Calculated properties

We ran vdW-DF-C09 on Al3B5N8 in Imm2 (at 3 GPa) (remark: doubtful) and found that its hole mass (harmonic mean over directions) is 1.183 m_e.
We ran SevenNet-l3i5 (machine-learned potential) on Hf3Mo2CrN6 in P3m1, no. 156 (+2% uniaxial deformation along [11-20]) (remark: not the ground state) and found that its volume is 10.9 Å³ per atom.
When PtNiCu2Al4 in Pmmm, no. 47 (-3% biaxial strain in (001), no Poisson relaxation) is calculated with GGA-PBE, the mean distance to the nearest neighbour is 2.518 Å, the shortest distance from Al to its first shell of neighbours is 2.495 Å and the longest distance from Al to its first shell of neighbours is 3.161 Å.
When vacancy-ordered double perovskite K2HfCl6 is calculated with GGA-PBE (remark: without LO-TO splitting), the highest zone-center phonon frequency is 327 cm⁻¹.